{"compound": "SrMnIrO6", "space_group": "P312, No. 149", "method": "r2SCAN+U", "B/G": 2.29, "speed of longitudinal sound waves [km/s]": 5.35, "S-wave velocity V_S [km/s]": 2.81, "average elastic wave velocity v_m [km/s]": 3.15, "Debye temp. [K]": 395, "amorphous limit of the lattice thermal conductivity [W/m·K]": 1.1}
{"compound": "Ba2ErCu3O6", "space_group": "P4/mmm, No. 123", "method": "r2SCAN", "B/G": 2.21, "speed of longitudinal sound waves [km/s]": 4.97, "S-wave velocity V_S [km/s]": 2.64, "average elastic wave velocity v_m [km/s]": 2.95, "Debye temp. [K]": 360, "amorphous limit of the lattice thermal conductivity [W/m·K]": 0.96}
{"compound": "SrRh2Zn2B", "space_group": "P4/mmm, No. 123", "method": "r2SCAN", "remark": "metallic, and in good metals electrons carry most of the heat", "B/G": 1.62, "speed of longitudinal sound waves [km/s]": 5.25, "S-wave velocity V_S [km/s]": 3.06, "average elastic wave velocity v_m [km/s]": 3.39, "Debye temp. [K]": 396, "amorphous limit of the lattice thermal conductivity [W/m·K]": 0.97}
{"compound": "ordered CaNi2As0.5P1.5", "space_group": "P-4m2, No. 115", "method": "r2SCAN", "remark": "metallic, and in good metals electrons carry most of the heat", "B/G": 2.37, "speed of longitudinal sound waves [km/s]": 5.97, "S-wave velocity V_S [km/s]": 3.10, "average elastic wave velocity v_m [km/s]": 3.47, "Debye temp. [K]": 421, "amorphous limit of the lattice thermal conductivity [W/m·K]": 1.1}
{"compound": "Ir2WAl", "space_group": "P4/mmm", "method": "r2SCAN", "remark": "metallic, and in good metals electrons carry most of the heat", "B/G": 1.64, "speed of longitudinal sound waves [km/s]": 5.60, "S-wave velocity V_S [km/s]": 3.25, "average elastic wave velocity v_m [km/s]": 3.61, "Debye temp. [K]": 444, "amorphous limit of the lattice thermal conductivity [W/m·K]": 1.2}
{"compound": "BaSi2O5", "space_group": "C2/c", "method": "r2SCAN", "B/G": 1.63, "speed of longitudinal sound waves [km/s]": 5.25, "S-wave velocity V_S [km/s]": 3.05, "average elastic wave velocity v_m [km/s]": 3.38, "Debye temp. [K]": 406, "amorphous limit of the lattice thermal conductivity [W/m·K]": 1.0}
{"compound": "BaAu4In2Bi", "space_group": "R-3m, No. 166", "method": "r2SCAN", "remark": "metallic, and in good metals electrons carry most of the heat", "B/G": 3.91, "speed of longitudinal sound waves [km/s]": 2.76, "S-wave velocity V_S [km/s]": 1.20, "average elastic wave velocity v_m [km/s]": 1.36, "Debye temp. [K]": 138, "amorphous limit of the lattice thermal conductivity [W/m·K]": 0.33}
{"compound": "ytterbium tantalate", "space_group": "C2/c, No. 15", "method": "r2SCAN", "B/G": 2.15, "speed of longitudinal sound waves [km/s]": 5.30, "S-wave velocity V_S [km/s]": 2.84, "average elastic wave velocity v_m [km/s]": 3.17, "Debye temp. [K]": 414, "amorphous limit of the lattice thermal conductivity [W/m·K]": 1.2}
{"compound": "BaNdFe2O5", "space_group": "Pmma, No. 51", "method": "r2SCAN+U", "B/G": 2.25, "speed of longitudinal sound waves [km/s]": 5.80, "S-wave velocity V_S [km/s]": 3.07, "average elastic wave velocity v_m [km/s]": 3.43, "Debye temp. [K]": 428, "amorphous limit of the lattice thermal conductivity [W/m·K]": 1.2}
{"compound": "Mg3Cu2Al7", "space_group": "R-3m, No. 166", "method": "r2SCAN", "remark": "metallic, and in good metals electrons carry most of the heat", "B/G": 2.30, "speed of longitudinal sound waves [km/s]": 6.30, "S-wave velocity V_S [km/s]": 3.31, "average elastic wave velocity v_m [km/s]": 3.70, "Debye temp. [K]": 427, "amorphous limit of the lattice thermal conductivity [W/m·K]": 1.1}
{"compound": "Rh2Cd5", "space_group": "Pbam", "method": "r2SCAN", "remark": "metallic, and in good metals electrons carry most of the heat", "B/G": 2.98, "speed of longitudinal sound waves [km/s]": 3.96, "S-wave velocity V_S [km/s]": 1.91, "average elastic wave velocity v_m [km/s]": 2.14, "Debye temp. [K]": 240, "amorphous limit of the lattice thermal conductivity [W/m·K]": 0.61}
{"compound": "BaLa5S8", "space_group": "I-4, No. 82", "method": "r2SCAN", "remark": "metallic, and in good metals electrons carry most of the heat", "B/G": 2.27, "speed of longitudinal sound waves [km/s]": 4.62, "S-wave velocity V_S [km/s]": 2.43, "average elastic wave velocity v_m [km/s]": 2.72, "Debye temp. [K]": 278, "amorphous limit of the lattice thermal conductivity [W/m·K]": 0.62}